Relaxed structures from a DFT study of Ru at the Σ3 (112)[1-10] symmetric tilt grain boundary in fcc Ir

They can include metastable forms and reference structures, such as a clean host or a free molecule. Learned potentials proposed many of the starting structures, and made any amorphous part.

A periodic cell (Ir127Ru), relaxed in r2SCAN with the first 16 atoms held:
128
Lattice="5.4376 6.6597 0 -5.4376 6.6597 0 0 0 25.5687" pbc="T T T"
Ir -0.68 1.606 0.54
Ir -3.399 8.266 0.54
Ir -0.68 8.266 0.54
Ir 2.039 8.266 0.54
Ir -4.758 6.097 1.374
Ir -2.039 6.097 1.374
Ir 0.68 6.098 1.374
Ir 3.399 6.097 1.374
Ir -2.039 2.767 24.195
Ir 0.68 2.768 24.195
Ir -2.039 9.427 24.195
Ir 0.68 9.427 24.195
Ir -3.399 4.936 25.029
Ir -0.68 4.936 25.029
Ir 2.039 4.936 25.029
Ir -0.68 11.596 25.029
Ir -0.68 3.861 2.011
Ir 2.039 3.861 2.01
Ir -0.68 10.52 2.01
Ir 2.038 10.52 2.01
Ir 0.682 1.663 2.842
Ir -2.037 8.323 2.841
Ir 0.682 8.323 2.841
Ir 3.401 8.322 2.841
Ir -3.4 6.095 3.7
Ir -0.681 6.097 3.7
Ir 2.037 6.095 3.7
Ir 4.756 6.097 3.701
Ir -2.04 3.879 4.394
Ir 0.678 3.879 4.394
Ir -2.04 10.538 4.395
Ir 0.678 10.538 4.395
Ir -0.681 1.667 5.218
Ir -3.401 8.328 5.215
Ir -0.681 8.327 5.22
Ir 2.038 8.328 5.215
Ir -4.759 6.114 6.038
Ir -2.04 6.115 6.038
Ir 0.677 6.115 6.038
Ir 3.396 6.114 6.038
Ir -0.682 3.875 6.748
Ir 2.038 3.88 6.75
Ir -0.682 10.536 6.752
Ir 2.037 10.539 6.75
Ir 0.678 1.667 7.569
Ir -2.036 8.326 7.576
Ir 0.672 8.326 7.576
Ir 3.395 8.327 7.569
Ir -3.397 6.12 8.391
Ir -0.683 6.126 8.401
Ir 2.033 6.12 8.391
Ir 4.755 6.114 8.393
Ir -2.042 3.9 9.085
Ir 0.678 3.9 9.085
Ir -2.037 10.55 9.088
Ir 0.672 10.55 9.088
Ir -0.686 1.671 9.942
Ir -3.393 8.332 9.943
Ir 2.022 8.332 9.943
Ru -0.686 8.333 9.954
Ir -4.759 6.136 10.772
Ir -2.036 6.144 10.769
Ir 0.67 6.144 10.769
Ir 3.394 6.136 10.772
Ir -0.684 3.896 11.405
Ir 2.038 3.893 11.407
Ir -0.684 10.555 11.4
Ir 2.032 10.553 11.407
Ir 0.677 1.731 12.241
Ir -2.038 8.397 12.238
Ir 0.672 8.397 12.238
Ir 3.394 8.391 12.241
Ir -2.044 5.054 13.32
Ir 0.675 5.054 13.32
Ir 3.394 5.052 13.321
Ir 0.675 11.712 13.321
Ir -0.684 7.223 14.149
Ir -3.403 7.221 14.152
Ir 2.036 7.221 14.152
Ir 4.754 7.222 14.152
Ir -2.043 2.799 14.791
Ir 0.677 2.799 14.791
Ir -2.042 9.459 14.794
Ir 0.676 9.459 14.794
Ir -3.403 4.996 15.623
Ir -0.685 4.998 15.622
Ir 2.033 4.996 15.623
Ir -0.685 11.656 15.623
Ir -4.76 7.226 16.477
Ir -2.041 7.226 16.477
Ir 0.677 7.226 16.477
Ir 3.396 7.226 16.477
Ir -0.682 2.783 17.178
Ir 2.036 2.782 17.178
Ir -0.682 9.442 17.18
Ir 2.037 9.442 17.178
Ir -2.041 4.995 17.998
Ir 0.678 4.995 17.998
Ir 3.396 4.995 17.998
Ir 0.678 11.654 17.998
Ir -3.401 7.207 18.817
Ir -0.682 7.207 18.817
Ir 2.037 7.207 18.817
Ir 4.756 7.207 18.816
Ir -2.041 2.783 19.531
Ir 0.678 2.783 19.531
Ir -2.041 9.443 19.531
Ir 0.678 9.443 19.531
Ir -3.401 4.995 20.351
Ir -0.682 4.995 20.35
Ir 2.037 4.995 20.351
Ir -0.682 11.655 20.351
Ir -4.759 7.207 21.17
Ir -2.041 7.207 21.17
Ir 0.678 7.207 21.17
Ir 3.397 7.207 21.17
Ir -0.681 2.764 21.87
Ir 2.038 2.764 21.87
Ir -0.681 9.423 21.87
Ir 2.037 9.423 21.87
Ir -2.039 4.993 22.726
Ir 0.68 4.993 22.726
Ir 3.399 4.993 22.726
Ir 0.68 11.652 22.726
Ir -3.399 7.191 23.558
Ir -0.681 7.191 23.558
Ir 2.038 7.191 23.558
Ir 4.757 7.191 23.558

A periodic cell (Ir127Ru), relaxed in r2SCAN with the first 16 atoms held:
128
Lattice="5.4376 6.6597 0 -5.4376 6.6597 0 0 0 25.5687" pbc="T T T"
Ir -0.68 1.606 0.54
Ir -3.399 8.266 0.54
Ir -0.68 8.266 0.54
Ir 2.039 8.266 0.54
Ir -4.758 6.097 1.374
Ir -2.039 6.097 1.374
Ir 0.68 6.098 1.374
Ir 3.399 6.097 1.374
Ir -2.039 2.767 24.195
Ir 0.68 2.768 24.195
Ir -2.039 9.427 24.195
Ir 0.68 9.427 24.195
Ir -3.399 4.936 25.029
Ir -0.68 4.936 25.029
Ir 2.039 4.936 25.029
Ir -0.68 11.596 25.029
Ir -0.68 3.861 2.015
Ir 2.038 3.861 2.011
Ir -0.68 10.52 2.01
Ir 2.038 10.52 2.011
Ir 0.682 1.662 2.842
Ir -2.037 8.323 2.841
Ir 0.682 8.323 2.842
Ir 3.401 8.322 2.842
Ir -3.4 6.095 3.699
Ir -0.681 6.096 3.699
Ir 2.038 6.095 3.699
Ir 4.756 6.096 3.699
Ir -2.04 3.878 4.395
Ir 0.678 3.878 4.395
Ir -2.04 10.538 4.395
Ir 0.678 10.538 4.396
Ir -0.681 1.668 5.22
Ir -3.399 8.327 5.218
Ir -0.681 8.328 5.218
Ir 2.037 8.327 5.219
Ir -4.76 6.114 6.037
Ir -2.041 6.115 6.037
Ir 0.678 6.115 6.037
Ir 3.397 6.113 6.037
Ir 2.036 3.88 6.747
Ir 2.038 10.539 6.747
Ir -0.682 3.878 6.751
Ir -0.682 10.539 6.753
Ir 0.678 1.666 7.569
Ir -2.041 8.326 7.569
Ir 0.677 8.327 7.569
Ir 3.395 8.325 7.569
Ir -3.401 6.114 8.393
Ir -0.682 6.111 8.39
Ir 2.036 6.114 8.393
Ir 4.755 6.112 8.395
Ir -2.044 3.897 9.087
Ir 0.68 3.897 9.087
Ir -2.033 10.559 9.101
Ir 0.669 10.559 9.101
Ir -0.686 1.669 9.944
Ir -3.402 8.333 9.943
Ir 2.03 8.333 9.944
Ir -0.686 8.344 9.952
Ir -4.766 6.127 10.774
Ir -2.043 6.131 10.77
Ir 0.676 6.131 10.77
Ir 3.4 6.127 10.774
Ir -0.684 3.893 11.409
Ir 2.042 3.894 11.412
Ru -0.684 10.541 11.411
Ir 2.028 10.553 11.412
Ir 0.677 1.728 12.242
Ir -2.041 8.39 12.241
Ir 0.674 8.389 12.241
Ir 3.394 8.388 12.242
Ir -2.047 5.053 13.321
Ir 0.677 5.053 13.321
Ir 3.405 5.051 13.315
Ir 0.662 11.711 13.315
Ir -3.402 7.222 14.155
Ir -0.684 7.221 14.152
Ir 2.035 7.222 14.155
Ir 4.754 7.22 14.153
Ir -2.043 2.799 14.792
Ir 0.676 2.799 14.793
Ir -2.041 9.46 14.789
Ir 0.675 9.46 14.789
Ir -3.403 4.996 15.622
Ir -0.685 4.997 15.622
Ir 2.034 4.996 15.623
Ir -0.685 11.655 15.622
Ir -4.76 7.225 16.479
Ir -2.041 7.226 16.478
Ir 0.677 7.226 16.478
Ir 3.396 7.225 16.479
Ir -0.683 2.782 17.177
Ir 2.037 2.782 17.177
Ir -0.682 9.442 17.178
Ir 2.035 9.441 17.177
Ir -2.042 4.994 17.998
Ir 0.678 4.994 17.998
Ir 3.397 4.994 17.998
Ir 0.677 11.653 17.998
Ir -3.401 7.206 18.818
Ir -0.682 7.206 18.818
Ir 2.037 7.206 18.817
Ir 4.756 7.206 18.816
Ir -2.041 2.783 19.531
Ir 0.678 2.783 19.531
Ir -2.041 9.442 19.531
Ir 0.678 9.442 19.531
Ir -0.682 4.995 20.349
Ir -3.401 4.995 20.351
Ir 2.037 4.995 20.351
Ir -0.682 11.655 20.351
Ir -4.76 7.207 21.171
Ir -2.041 7.207 21.171
Ir 0.678 7.207 21.171
Ir 3.397 7.207 21.171
Ir -0.681 2.764 21.869
Ir 2.038 2.763 21.87
Ir -0.681 9.423 21.87
Ir 2.037 9.423 21.87
Ir -2.038 4.992 22.726
Ir 0.68 4.993 22.726
Ir 3.399 4.992 22.726
Ir 0.68 11.652 22.726
Ir -3.4 7.191 23.558
Ir -0.681 7.191 23.558
Ir 2.038 7.191 23.558
Ir 4.757 7.191 23.558

A periodic cell (Ir127Ru), relaxed in r2SCAN with the first 16 atoms held:
128
Lattice="5.4376 6.6597 0 -5.4376 6.6597 0 0 0 25.5687" pbc="T T T"
Ir -0.68 1.606 0.54
Ir -3.399 8.266 0.54
Ir -0.68 8.266 0.54
Ir 2.039 8.266 0.54
Ir -4.758 6.097 1.374
Ir -2.039 6.097 1.374
Ir 0.68 6.098 1.374
Ir 3.399 6.097 1.374
Ir -2.039 2.767 24.195
Ir 0.68 2.768 24.195
Ir -2.039 9.427 24.195
Ir 0.68 9.427 24.195
Ir -3.399 4.936 25.029
Ir -0.68 4.936 25.029
Ir 2.039 4.936 25.029
Ir -0.68 11.596 25.029
Ir -0.68 3.861 2.011
Ir 2.038 3.86 2.01
Ir -0.681 10.52 2.01
Ir 2.038 10.521 2.011
Ir 0.682 1.663 2.841
Ir -2.037 8.323 2.842
Ir 0.681 8.322 2.842
Ir 3.401 8.324 2.842
Ir -3.4 6.096 3.699
Ir -0.681 6.096 3.699
Ir 2.037 6.095 3.7
Ir 4.756 6.095 3.7
Ir -2.041 3.878 4.396
Ir 0.677 3.878 4.391
Ir -2.041 10.537 4.397
Ir 0.68 10.537 4.391
Ir -0.681 1.667 5.218
Ir -3.4 8.327 5.219
Ir -0.682 8.327 5.219
Ir 2.037 8.326 5.218
Ir -4.761 6.113 6.037
Ir -2.041 6.11 6.035
Ir 0.678 6.113 6.037
Ir 3.396 6.11 6.038
Ir -0.681 3.878 6.75
Ir 2.043 3.879 6.76
Ir -0.688 10.538 6.76
Ir 2.035 10.538 6.75
Ir 0.68 1.67 7.566
Ir -2.042 8.335 7.574
Ir 0.674 8.329 7.566
Ir 3.396 8.324 7.568
Ir -3.403 6.114 8.39
Ir -0.681 6.114 8.391
Ir 2.042 6.103 8.395
Ir 4.749 6.103 8.395
Ir -2.041 3.896 9.085
Ir 0.688 3.896 9.085
Ru -2.041 10.559 9.087
Ir 0.667 10.556 9.085
Ir -0.684 1.667 9.94
Ir -3.399 8.337 9.938
Ir -0.691 8.337 9.938
Ir 2.031 8.327 9.94
Ir -4.766 6.126 10.771
Ir -2.043 6.131 10.768
Ir 0.68 6.126 10.771
Ir 3.395 6.125 10.762
Ir -0.683 3.892 11.407
Ir 2.039 3.889 11.402
Ir -0.689 10.549 11.402
Ir 2.034 10.552 11.407
Ir 0.675 1.726 12.24
Ir -2.043 8.388 12.239
Ir 0.677 8.386 12.239
Ir 3.395 8.388 12.242
Ir -2.044 5.055 13.321
Ir 0.674 5.057 13.321
Ir 3.393 5.054 13.32
Ir 0.675 11.717 13.321
Ir -3.403 7.224 14.154
Ir -0.684 7.224 14.154
Ir 2.036 7.223 14.154
Ir 4.753 7.223 14.154
Ir -2.043 2.8 14.792
Ir 0.676 2.801 14.791
Ir -2.042 9.46 14.79
Ir 0.676 9.46 14.791
Ir -3.404 4.998 15.622
Ir -0.684 4.998 15.622
Ir 2.034 4.998 15.622
Ir -0.685 11.658 15.622
Ir -4.76 7.227 16.479
Ir -2.042 7.227 16.479
Ir 0.677 7.227 16.479
Ir 3.396 7.227 16.479
Ir -0.683 2.783 17.178
Ir 2.036 2.783 17.178
Ir -0.683 9.443 17.178
Ir 2.036 9.443 17.178
Ir -2.041 4.995 17.997
Ir 0.677 4.995 17.998
Ir 3.396 4.995 17.998
Ir 0.677 11.655 17.998
Ir -3.401 7.207 18.818
Ir -0.682 7.207 18.818
Ir 2.037 7.207 18.818
Ir 4.755 7.207 18.818
Ir -2.041 2.784 19.531
Ir 0.678 2.784 19.531
Ir -2.041 9.444 19.531
Ir 0.678 9.444 19.531
Ir -3.401 4.996 20.351
Ir -0.682 4.996 20.351
Ir 2.037 4.996 20.351
Ir -0.682 11.656 20.351
Ir -4.76 7.208 21.171
Ir -2.041 7.208 21.171
Ir 0.678 7.208 21.171
Ir 3.397 7.208 21.171
Ir -0.681 2.764 21.87
Ir 2.037 2.764 21.87
Ir -0.681 9.424 21.87
Ir 2.038 9.424 21.87
Ir -2.039 4.993 22.727
Ir 0.68 4.993 22.727
Ir 3.399 4.993 22.727
Ir 0.68 11.653 22.727
Ir -3.4 7.191 23.558
Ir -0.681 7.191 23.558
Ir 2.038 7.191 23.558
Ir 4.757 7.191 23.558

A periodic cell (Ir127Ru), relaxed in r2SCAN with the first 16 atoms held:
128
Lattice="5.4376 6.6597 0 -5.4376 6.6597 0 0 0 25.5687" pbc="T T T"
Ir -0.68 1.606 0.54
Ir -3.399 8.266 0.54
Ir -0.68 8.266 0.54
Ir 2.039 8.266 0.54
Ir -4.758 6.097 1.374
Ir -2.039 6.097 1.374
Ir 0.68 6.098 1.374
Ir 3.399 6.097 1.374
Ir -2.039 2.767 24.195
Ir 0.68 2.768 24.195
Ir -2.039 9.427 24.195
Ir 0.68 9.427 24.195
Ir -3.399 4.936 25.029
Ir -0.68 4.936 25.029
Ir 2.039 4.936 25.029
Ir -0.68 11.596 25.029
Ir -0.68 3.86 2.011
Ir 2.038 3.861 2.01
Ir -0.68 10.52 2.01
Ir 2.038 10.52 2.011
Ir 0.682 1.663 2.842
Ir -2.037 8.324 2.841
Ir 0.682 8.323 2.842
Ir 3.401 8.323 2.841
Ir -3.4 6.097 3.697
Ir -0.682 6.097 3.697
Ir 2.038 6.096 3.7
Ir 4.756 6.096 3.7
Ir -2.04 3.879 4.394
Ir 0.679 3.879 4.395
Ir -2.04 10.539 4.395
Ir 0.678 10.539 4.395
Ir -0.681 1.668 5.219
Ir -3.4 8.328 5.218
Ir -0.681 8.328 5.218
Ir 2.038 8.328 5.219
Ir -4.757 6.115 6.032
Ir -2.041 6.115 6.036
Ir 0.675 6.115 6.032
Ir 3.397 6.115 6.039
Ir -0.681 3.88 6.75
Ir 2.037 3.881 6.749
Ir -0.682 10.54 6.749
Ir 2.037 10.539 6.75
Ir 0.676 1.667 7.569
Ir -2.041 8.323 7.566
Ir 0.678 8.326 7.569
Ir 3.396 8.326 7.57
Ir -3.403 6.117 8.391
Ir -0.68 6.117 8.39
Ir 2.045 6.117 8.409
Ir 4.747 6.117 8.409
Ir -2.041 3.9 9.085
Ir 0.681 3.905 9.084
Ir -2.041 10.562 9.087
Ir 0.674 10.565 9.084
Ir -0.689 1.666 9.947
Ir -3.405 8.333 9.942
Ir -0.686 8.333 9.943
Ir 2.036 8.326 9.947
Ir -4.768 6.134 10.772
Ir -2.042 6.135 10.775
Ir 0.684 6.134 10.772
Ru 3.396 6.142 10.753
Ir -0.682 3.896 11.405
Ir 2.039 3.901 11.404
Ir -0.688 10.561 11.404
Ir 2.034 10.556 11.405
Ir 0.673 1.727 12.243
Ir -2.043 8.391 12.242
Ir 0.679 8.387 12.243
Ir 3.395 8.391 12.24
Ir -2.044 5.051 13.322
Ir 0.678 5.052 13.321
Ir 3.394 5.052 13.319
Ir 0.672 11.712 13.321
Ir 2.037 7.219 14.149
Ir 4.752 7.219 14.149
Ir -3.402 7.22 14.153
Ir -0.684 7.22 14.153
Ir -2.042 2.797 14.797
Ir 0.677 2.797 14.793
Ir -2.042 9.456 14.793
Ir 0.676 9.457 14.793
Ir -3.404 4.995 15.622
Ir -0.684 4.995 15.622
Ir 2.035 4.995 15.623
Ir -0.685 11.654 15.623
Ir -4.761 7.225 16.478
Ir -2.041 7.224 16.479
Ir 0.678 7.225 16.478
Ir 3.396 7.225 16.477
Ir -0.682 2.781 17.179
Ir 2.037 2.781 17.179
Ir -0.683 9.441 17.179
Ir 2.036 9.441 17.179
Ir -2.041 4.994 17.998
Ir 0.678 4.993 17.999
Ir 3.397 4.993 17.999
Ir 0.678 11.653 17.999
Ir -3.401 7.206 18.817
Ir -0.682 7.206 18.817
Ir 2.037 7.205 18.817
Ir 4.755 7.205 18.817
Ir -2.041 2.782 19.532
Ir 0.678 2.782 19.532
Ir -2.041 9.442 19.532
Ir 0.678 9.442 19.532
Ir -3.401 4.994 20.351
Ir -0.682 4.995 20.351
Ir 2.037 4.995 20.351
Ir -0.682 11.654 20.351
Ir -4.759 7.207 21.171
Ir -2.041 7.207 21.17
Ir 0.678 7.207 21.171
Ir 3.397 7.207 21.171
Ir -0.681 2.763 21.87
Ir 2.038 2.763 21.87
Ir -0.681 9.423 21.87
Ir 2.038 9.423 21.87
Ir -2.039 4.992 22.727
Ir 0.68 4.992 22.726
Ir 3.399 4.992 22.727
Ir 0.68 11.652 22.727
Ir -3.4 7.191 23.558
Ir -0.681 7.191 23.558
Ir 2.038 7.191 23.558
Ir 4.757 7.191 23.558

A periodic cell (Ir127Ru), relaxed in r2SCAN with the first 16 atoms held:
128
Lattice="5.4376 6.6597 0 -5.4376 6.6597 0 0 0 25.5687" pbc="T T T"
Ir -0.68 1.606 0.54
Ir -3.399 8.266 0.54
Ir -0.68 8.266 0.54
Ir 2.039 8.266 0.54
Ir -4.758 6.097 1.374
Ir -2.039 6.097 1.374
Ir 0.68 6.098 1.374
Ir 3.399 6.097 1.374
Ir -2.039 2.767 24.195
Ir 0.68 2.768 24.195
Ir -2.039 9.427 24.195
Ir 0.68 9.427 24.195
Ir -3.399 4.936 25.029
Ir -0.68 4.936 25.029
Ir 2.039 4.936 25.029
Ir -0.68 11.596 25.029
Ir -0.68 3.861 2.011
Ir 2.038 3.86 2.011
Ir -0.681 10.52 2.011
Ir 2.038 10.52 2.011
Ir 0.682 1.662 2.841
Ir -2.037 8.322 2.841
Ir 0.682 8.322 2.841
Ir 3.401 8.322 2.843
Ir -3.4 6.094 3.699
Ir -0.681 6.094 3.699
Ir 2.038 6.094 3.7
Ir 4.756 6.094 3.7
Ir -2.041 3.878 4.395
Ir 0.679 3.877 4.395
Ir -2.041 10.536 4.395
Ir 0.678 10.537 4.395
Ir -0.681 1.666 5.217
Ir -3.4 8.326 5.218
Ir -0.682 8.326 5.218
Ir 2.037 8.326 5.217
Ir -4.76 6.112 6.036
Ir -2.041 6.113 6.037
Ir 0.677 6.112 6.036
Ir 3.397 6.113 6.038
Ir -0.681 3.878 6.75
Ir 2.037 10.537 6.75
Ir 2.037 3.877 6.752
Ir -0.682 10.537 6.752
Ir 0.675 1.665 7.564
Ir -2.042 8.323 7.57
Ir 0.679 8.324 7.564
Ir 3.396 8.323 7.569
Ir -3.401 6.114 8.394
Ir -0.683 6.114 8.394
Ir 2.035 6.112 8.394
Ir 4.756 6.112 8.394
Ir -2.042 3.89 9.083
Ir 0.678 3.895 9.089
Ir -2.042 10.553 9.09
Ir 0.677 10.555 9.089
Ir -0.684 1.669 9.945
Ir 2.031 8.328 9.945
Ir -3.399 8.325 9.957
Ir -0.692 8.325 9.957
Ir -4.758 6.138 10.775
Ir -2.043 6.139 10.779
Ir 0.672 6.138 10.775
Ir 3.395 6.131 10.775
Ir -0.685 3.895 11.409
Ir 2.039 3.883 11.415
Ir -0.688 10.542 11.415
Ir 2.036 10.554 11.409
Ir 0.683 1.73 12.244
Ru -2.043 8.395 12.236
Ir 0.669 8.39 12.244
Ir 3.395 8.389 12.245
Ir 3.393 5.049 13.324
Ir -2.044 5.064 13.32
Ir 0.675 5.057 13.322
Ir 0.674 11.717 13.322
Ir -3.398 7.229 14.145
Ir -0.689 7.229 14.145
Ir 2.034 7.223 14.154
Ir 4.755 7.223 14.154
Ir -2.042 2.802 14.79
Ir 0.678 2.802 14.792
Ir -2.042 9.462 14.801
Ir 0.675 9.461 14.792
Ir -3.402 5.001 15.622
Ir -0.686 5.001 15.622
Ir 2.033 4.999 15.624
Ir -0.683 11.659 15.624
Ir -4.76 7.229 16.48
Ir -2.042 7.23 16.476
Ir 0.677 7.229 16.48
Ir 3.396 7.228 16.479
Ir -0.683 2.785 17.177
Ir 2.035 2.783 17.18
Ir -0.681 9.443 17.18
Ir 2.037 9.445 17.177
Ir -2.041 4.997 17.998
Ir 0.677 4.996 17.998
Ir 3.396 4.996 17.998
Ir 0.678 11.656 17.999
Ir -3.401 7.208 18.818
Ir -0.683 7.208 18.818
Ir 2.036 7.209 18.817
Ir 4.756 7.209 18.817
Ir -2.041 2.785 19.532
Ir 0.678 2.785 19.532
Ir -2.041 9.445 19.532
Ir 0.678 9.444 19.532
Ir -3.401 4.997 20.351
Ir -0.682 4.997 20.351
Ir 2.037 4.997 20.351
Ir -0.682 11.656 20.351
Ir -4.76 7.208 21.171
Ir -2.041 7.208 21.171
Ir 0.678 7.208 21.171
Ir 3.397 7.208 21.169
Ir -0.681 2.764 21.87
Ir 2.037 2.765 21.87
Ir -0.681 9.424 21.87
Ir 2.038 9.424 21.87
Ir -2.039 4.993 22.727
Ir 0.68 4.993 22.727
Ir 3.399 4.994 22.726
Ir 0.68 11.653 22.727
Ir -3.399 7.191 23.558
Ir -0.68 7.191 23.558
Ir 2.038 7.191 23.558
Ir 4.757 7.191 23.558

A slab (Ir127Ru), relaxed in r2SCAN with the first 16 atoms held:
128
Lattice="5.4376 6.6597 0 -5.4376 6.6597 0 0 0 37.24" pbc="T T F"
Ir -2.042 2.775 17.245
Ir 0.677 2.776 17.245
Ir -2.042 9.435 17.245
Ir 0.677 9.435 17.245
Ir -3.402 4.942 18.081
Ir -0.683 4.942 18.081
Ir 2.036 4.942 18.081
Ir -0.683 11.602 18.081
Ir -0.683 1.612 19.157
Ir -3.402 8.273 19.157
Ir -0.683 8.272 19.157
Ir 2.036 8.272 19.157
Ir -4.761 6.105 19.993
Ir -2.042 6.105 19.993
Ir 0.677 6.106 19.993
Ir 3.396 6.105 19.993
Ir -2.045 5.1 6.496
Ir 0.674 5.1 6.496
Ir 3.393 5.1 6.496
Ir 0.674 11.76 6.496
Ir -3.404 7.231 7.211
Ir -0.685 7.231 7.211
Ir 2.033 7.231 7.211
Ir 4.752 7.231 7.211
Ir -2.045 2.77 7.837
Ir 0.674 2.77 7.837
Ir -2.045 9.43 7.837
Ir 0.674 9.43 7.837
Ir -3.405 4.987 8.716
Ir -0.686 4.987 8.716
Ir 2.032 4.987 8.716
Ir -0.686 11.646 8.716
Ir -4.764 7.244 9.529
Ir -2.045 7.244 9.529
Ir 0.673 7.244 9.529
Ir 3.392 7.244 9.529
Ir -0.685 2.789 10.232
Ir 2.033 2.789 10.233
Ir -0.685 9.448 10.232
Ir 2.033 9.448 10.233
Ir -2.044 4.994 11.042
Ir 0.675 4.994 11.042
Ir 3.394 4.994 11.042
Ir 0.675 11.654 11.042
Ir -3.403 7.213 11.854
Ir -0.684 7.213 11.854
Ir 2.034 7.213 11.854
Ir 4.753 7.213 11.854
Ir -2.043 2.789 12.585
Ir 0.676 2.789 12.585
Ir -2.043 9.449 12.585
Ir 0.676 9.449 12.585
Ir -3.404 5.008 13.41
Ir -0.685 5.008 13.41
Ir 2.034 5.008 13.41
Ir -0.685 11.668 13.41
Ir -4.761 7.216 14.217
Ir -2.042 7.216 14.217
Ir 0.676 7.216 14.217
Ir 3.395 7.216 14.217
Ir -0.683 2.773 14.918
Ir 2.035 2.773 14.918
Ir -0.683 9.432 14.918
Ir 2.035 9.432 14.918
Ir -2.042 5.004 15.782
Ir 0.677 5.004 15.782
Ir 3.396 5.004 15.782
Ir 0.677 11.664 15.782
Ir -3.402 7.197 16.61
Ir -0.683 7.197 16.609
Ir 2.036 7.197 16.61
Ir 4.755 7.197 16.609
Ir -0.683 3.867 20.628
Ir 2.036 3.867 20.628
Ir -0.683 10.526 20.627
Ir 2.036 10.527 20.627
Ir 0.677 1.674 21.456
Ir -2.041 8.334 21.455
Ir 0.677 8.334 21.455
Ir 3.396 8.334 21.456
Ir -3.402 6.102 22.32
Ir -0.683 6.104 22.321
Ir 2.035 6.102 22.32
Ir 4.754 6.104 22.321
Ir -2.042 3.888 23.021
Ir 0.676 3.888 23.021
Ir -2.042 10.546 23.021
Ir 0.676 10.546 23.021
Ir -0.685 1.678 23.83
Ir -3.405 8.339 23.823
Ir -0.685 8.338 23.83
Ir 2.035 8.339 23.823
Ir -4.761 6.119 24.653
Ir -2.042 6.12 24.655
Ir 0.674 6.12 24.655
Ir 3.394 6.119 24.653
Ir -0.684 3.88 25.38
Ir 2.035 3.883 25.384
Ir -0.684 10.541 25.384
Ir 2.035 10.543 25.384
Ir 0.676 1.665 26.196
Ir -2.038 8.326 26.201
Ir 0.669 8.326 26.2
Ir 3.393 8.325 26.196
Ir -3.401 6.123 27.004
Ir -0.685 6.133 27.014
Ir 2.031 6.123 27.004
Ir 4.753 6.119 27.005
Ir -2.046 3.916 27.707
Ir 0.675 3.916 27.707
Ir -2.04 10.566 27.709
Ir 0.669 10.566 27.709
Ir -0.686 1.66 28.519
Ir -3.393 8.317 28.519
Ru -0.686 8.326 28.533
Ir 2.021 8.317 28.519
Ir -4.759 6.103 29.394
Ir -2.037 6.109 29.386
Ir 0.668 6.109 29.387
Ir 3.39 6.103 29.394
Ir -0.685 3.903 30.021
Ir 2.04 3.898 30.026
Ir -0.685 10.56 30.022
Ir 2.027 10.557 30.026
Ir 0.672 1.773 30.735
Ir -2.031 8.433 30.732
Ir 0.661 8.432 30.733
Ir 3.396 8.433 30.735
